First-principles data

crystal, symmetry, system, method, remark, highest phonon wavenumber at q = 0 (without LO–TO splitting) [cm^-1]
VNb4, R-3m, -, PET-OMAD-S (machine-learned potential), without LO-TO splitting, 196
K2AuI, Fm-3m, -, PBEsol, without LO-TO splitting, 109
TiRu2PtAl2, Cmmm, -, optB88-vdW, without LO-TO splitting, 341
Nb2MoAu, P4/mmm, -, PET-OMAD-S (machine-learned potential), without LO-TO splitting, 247
Li4Pd4Ge, I4/mmm, -, r²SCAN, without LO-TO splitting, 440
Ta2Mo, P4/nmm, -, r²SCAN, without LO-TO splitting, 245
KH4WNS4, I-4, -, rev-vdW-DF2, without LO-TO splitting, 3083
hexagonal InGaO3, P63/mmc, -, CHGNet 0.3.0 (machine-learned potential), without LO-TO splitting, 569
BeZnS2, P3m1, -, MACE-MPA-0 (machine-learned potential), without LO-TO splitting, 517
Cu2CdPbS2Se2, C2, -, PBEsol, without LO-TO splitting, 287
RbLi2Sb, R-3m, -, PBEsol, without LO-TO splitting, 387
RbTlCuAuI4, C2, +1% [100] uniaxial strain, PBEsol, without LO-TO splitting, 251
CaAl2B2O7, R32, P = 8 GPa, r²SCAN+D4, without LO-TO splitting, 1345
B2 RhAl, Pm-3m, -1% [110] uniaxial strain, HSE06, without LO-TO splitting, 297
Ba2SrAl2O6, C2/m, -, PBEsol, without LO-TO splitting, 900
V5Ni, Cmmm, -, PET-OMat-S (machine-learned potential), without LO-TO splitting, 290